DFT results

Within HISS, an O-vacancy defect with NH added, near the a-SiO2/a-InGaZnO4 heterointerface (2.2 Å deep in a-InGaZnO4, measured from interface 1) (remark: one site in one model; a metastable level in HSE06; the passivant doesn't stay bonded at the defect; the defect moves or rebonds away from this site; includes a wider rearrangement of the stack; an unsure charge correction; the same calculation in HSE06 missed its lab check) is found to have an Et − Ev (+5/+4), a-InGaZnO4 of 2.04 eV and an Et − Ev (+4/+3), a-InGaZnO4 of 2.44 eV.
Within DFT (r2SCAN), O-site N near the a-Al2O3/a-InGaZnO4 interface (6.6 Å deep in a-InGaZnO4, measured from interface 2) (remark: one site in one model; a metastable level in HSE06; the glass itself may hold the carrier; includes a wider rearrangement of the stack; its depth differs with its charge; the same calculation in HSE06 missed its lab check) is found to have an Et − Ev (+1/0), a-InGaZnO4 of 0.74 eV.
Within TASK, Al_Ga with added F near the a-HfO2/a-InGaZnO4 interface (2.9 Å deep in a-InGaZnO4, measured from interface 1) (remark: one site in one model; involves a charge at which the stack's own anions bond to each other; its depth differs with its charge; the same calculation in HSE06 missed its lab check) is found to have an Et − Ev (+1/-1), a-InGaZnO4 of 0.37 eV.